We ran r2SCAN+rVV10 on monoclinic Cs2PbS2 (cesium lead sulfide) [P2_1/c, No. 14] and found that its electron density-of-states effective mass is 1.0 m0, its effective DOS Nc (T = 300 K) is 2.6e+19 cm^-3, its energy offset of the second conduction band from the first is 0.21 eV, its hole effective mass mh* is 3.2 m0, its mh* (DOS) is 2.7 m0 and its valence band effective density of states Nv at 300 K is 1.1e+20 cm^-3.
We ran r2SCAN+rVV10 on Ba2Ca3Sb4 [P21/c] and found that its electron density-of-states effective mass is 5.1 m0, its effective DOS Nc (T = 300 K) is 2.9e+20 cm^-3, its energy offset of the second conduction band from the first is 0.00 eV, its hole effective mass mh* is 0.81 m0, its mh* (DOS) is 1.6 m0 and its valence band effective density of states Nv at 300 K is 5.1e+19 cm^-3.
When C17H18N2O2 [P-1] is calculated with r2SCAN+rVV10, the electron density-of-states effective mass is 2.4 m0, the effective DOS Nc (T = 300 K) is 9.1e+19 cm^-3, the energy offset of the second conduction band from the first is 0.10 eV, the hole effective mass mh* is 14 m0, the mh* (DOS) is 9.5 m0 and the valence band effective density of states Nv at 300 K is 7.4e+20 cm^-3.
When trigonal Ba2TeCl2 [P-3m1, No. 164] is calculated with r2SCAN+rVV10, the electron density-of-states effective mass is 1.4 m0, the effective DOS Nc (T = 300 K) is 4.3e+19 cm^-3, the energy offset of the second conduction band from the first is 1.26 eV, the hole effective mass mh* is 2.2 m0, the mh* (DOS) is 5.9 m0 and the valence band effective density of states Nv at 300 K is 3.6e+20 cm^-3.
When trigonal RbNaHfBr6 (rubidium sodium hafnium bromide) [P-31c, No. 163] is calculated with r2SCAN+rVV10, the electron density-of-states effective mass is 6.6 m0, the effective DOS Nc (T = 300 K) is 4.2e+20 cm^-3, the energy offset of the second conduction band from the first is 0.00 eV, the hole effective mass mh* is 15 m0, the mh* (DOS) is 22 m0 and the valence band effective density of states Nv at 300 K is 2.6e+21 cm^-3.
When C2H10MoN2O10S2 [C2/c] is calculated with r2SCAN+U+rVV10, the electron density-of-states effective mass is 11 m0, the effective DOS Nc (T = 300 K) is 9.5e+20 cm^-3, the energy offset of the second conduction band from the first is 0.01 eV, the hole effective mass mh* is 8.8 m0, the mh* (DOS) is 7.4 m0 and the valence band effective density of states Nv at 300 K is 5.1e+20 cm^-3.
When orthorhombic GaTaO4 (gallium tantalum oxide) [Pnc2, No. 30] is calculated with r2SCAN, the electron density-of-states effective mass is 1.9 m0, the effective DOS Nc (T = 300 K) is 6.4e+19 cm^-3, the energy offset of the second conduction band from the first is 0.36 eV, the hole effective mass mh* is 2.3 m0, the mh* (DOS) is 5.7 m0 and the valence band effective density of states Nv at 300 K is 3.4e+20 cm^-3.
We ran r2SCAN on tetragonal SnGeSi2 [I-42d, No. 122] and found that its electron density-of-states effective mass is 0.56 m0, its effective DOS Nc (T = 300 K) is 1.1e+19 cm^-3, its energy offset of the second conduction band from the first is 0.20 eV, its hole effective mass mh* is 0.26 m0, its mh* (DOS) is 0.76 m0 and its valence band effective density of states Nv at 300 K is 1.7e+19 cm^-3.
We ran r2SCAN on monoclinic Li3UV2S6 (lithium uranium vanadium sulfide) [C2/m, No. 12] and found that its electron density-of-states effective mass is 5.3 m0, its effective DOS Nc (T = 300 K) is 3.1e+20 cm^-3, its energy difference from the first conduction band to the next with the same spin is 0.08 eV, its absolute energy difference between the majority- and minority-spin conduction band edges is 0.61 eV, its hole effective mass mh* is 2.9 m0 and its mh* (DOS) is 4.3 m0.
When Cu2NbV3(PO4)6 [P1] is calculated with r2SCAN+U, the electron density-of-states effective mass is 13 m0, the effective DOS Nc (T = 300 K) is 1.2e+21 cm^-3, the energy difference from the first conduction band to the next with the same spin is 0.19 eV, the absolute energy difference between the majority- and minority-spin conduction band edges is 1.78 eV, the hole effective mass mh* is 43 m0 and the mh* (DOS) is 12 m0.
We ran r2SCAN on hexagonal EuReH9 (europium rhenium hydride) [P6_3/mmc, No. 194] and found that its electron density-of-states effective mass is 0.76 m0, its effective DOS Nc (T = 300 K) is 1.7e+19 cm^-3, its energy difference from the first conduction band to the next with the same spin is 0.91 eV, its absolute energy difference between the majority- and minority-spin conduction band edges is 0.29 eV, its hole effective mass mh* is 19 m0 and its mh* (DOS) is 9.6 m0.
When tetragonal La2Hf2O5S2 [I4/mmm, No. 139] is calculated with r2SCAN, the electron density-of-states effective mass is 1.2 m0, the effective DOS Nc (T = 300 K) is 3.5e+19 cm^-3, the energy offset of the second conduction band from the first is 0.67 eV, the hole effective mass mh* is 0.79 m0, the mh* (DOS) is 2.8 m0 and the valence band effective density of states Nv at 300 K is 1.2e+20 cm^-3.
We ran r2SCAN on henmilite Ca2Cu[B(OH)4]2(OH)4 [P-1, No. 2] and found that its electron density-of-states effective mass is 4.8 m0, its effective DOS Nc (T = 300 K) is 2.6e+20 cm^-3, its energy difference from the first conduction band to the next with the same spin is 0.02 eV, its absolute energy difference between the majority- and minority-spin conduction band edges is 2.18 eV, its hole effective mass mh* is 8.7 m0 and its mh* (DOS) is 5.5 m0.
When trigonal NaAgPdF6 (sodium silver palladium fluoride) [P-31c, No. 163] is calculated with r2SCAN, the electron density-of-states effective mass is 6.2 m0, the effective DOS Nc (T = 300 K) is 3.9e+20 cm^-3, the energy offset of the second conduction band from the first is 0.06 eV, the hole effective mass mh* is 2.9 m0, the mh* (DOS) is 11 m0 and the valence band effective density of states Nv at 300 K is 9.1e+20 cm^-3.
We ran r2SCAN+rVV10 on orthorhombic RbAuP (rubidium gold phosphide) [Cmce, No. 64] and found that its electron density-of-states effective mass is 1.2 m0, its effective DOS Nc (T = 300 K) is 3.4e+19 cm^-3, its energy offset of the second conduction band from the first is 0.12 eV, its hole effective mass mh* is 0.74 m0, its mh* (DOS) is 3.8 m0 and its valence band effective density of states Nv at 300 K is 1.9e+20 cm^-3.
When trigonal Cs2NaCrH6 (cesium sodium chromium hydride) [P-3m1, No. 164] is calculated with r2SCAN, the electron density-of-states effective mass is 2.0 m0, the effective DOS Nc (T = 300 K) is 7.1e+19 cm^-3, the energy difference from the first conduction band to the next with the same spin is 0.22 eV, the mh* (DOS) is 31 m0, the valence band effective density of states Nv at 300 K is 4.4e+21 cm^-3 and the energy separation to the next valence band of the same spin is 0.00 eV.
When hexagonal RbSc(SeO3)2 [P6_3mc, No. 186] is calculated with r2SCAN, the electron density-of-states effective mass is 4.0 m0, the effective DOS Nc (T = 300 K) is 2e+20 cm^-3, the energy offset of the second conduction band from the first is 0.00 eV, the hole effective mass mh* is 3.3 m0, the mh* (DOS) is 6.2 m0 and the valence band effective density of states Nv at 300 K is 3.9e+20 cm^-3.
We ran r2SCAN on TlPbO(AsO4) [C2/c] and found that its electron density-of-states effective mass is 3.9 m0, its effective DOS Nc (T = 300 K) is 1.9e+20 cm^-3, its energy offset of the second conduction band from the first is 1.76 eV, its hole effective mass mh* is 3.2 m0, its mh* (DOS) is 9.2 m0 and its valence band effective density of states Nv at 300 K is 7e+20 cm^-3.
When tetragonal Rb2CuAuF6 (rubidium copper gold fluoride) [I4/mmm, No. 139] is calculated with r2SCAN, the electron density-of-states effective mass is 4.0 m0, the effective DOS Nc (T = 300 K) is 2e+20 cm^-3, the energy difference from the first conduction band to the next with the same spin is 0.33 eV, the hole effective mass mh* is 1.1 m0, the mh* (DOS) is 1.1 m0 and the valence band effective density of states Nv at 300 K is 2.9e+19 cm^-3.
We ran r2SCAN+U+rVV10 on MnGa2Br2Cl6 [C2/m] and found that its electron density-of-states effective mass is 0.59 m0, its effective DOS Nc (T = 300 K) is 1.1e+19 cm^-3, its energy difference from the first conduction band to the next with the same spin is 0.37 eV, its hole effective mass mh* is 7.1 m0, its mh* (DOS) is 8.8 m0 and its valence band effective density of states Nv at 300 K is 6.6e+20 cm^-3.
We ran r2SCAN on tetragonal K2NaNbOF5 [I4mm, No. 107] and found that its electron density-of-states effective mass is 15 m0, its effective DOS Nc (T = 300 K) is 1.4e+21 cm^-3, its energy difference from the first conduction band to the next with the same spin is 0.00 eV, its mh* (DOS) is 30 m0 and its valence band effective density of states Nv at 300 K is 4e+21 cm^-3.
When triclinic C8H16N2O8S2 [P-1, No. 2] is calculated with r2SCAN+rVV10, the electron density-of-states effective mass is 6.3 m0, the effective DOS Nc (T = 300 K) is 4e+20 cm^-3, the energy offset of the second conduction band from the first is 0.59 eV, the hole effective mass mh* is 16 m0, the mh* (DOS) is 12 m0 and the valence band effective density of states Nv at 300 K is 1.1e+21 cm^-3.
We ran r2SCAN on Ra3CaTa2O9 [P-3m1] and found that its electron density-of-states effective mass is 0.99 m0, its effective DOS Nc (T = 300 K) is 2.5e+19 cm^-3, its energy offset of the second conduction band from the first is 0.11 eV, its hole effective mass mh* is 2.8 m0, its mh* (DOS) is 11 m0 and its valence band effective density of states Nv at 300 K is 8.8e+20 cm^-3.
When C10H13BrO4S [P-1] is calculated with r2SCAN+rVV10, the electron density-of-states effective mass is 14 m0, the effective DOS Nc (T = 300 K) is 1.3e+21 cm^-3, the energy offset of the second conduction band from the first is 0.00 eV, the hole effective mass mh* is 11 m0, the mh* (DOS) is 11 m0 and the valence band effective density of states Nv at 300 K is 9.3e+20 cm^-3.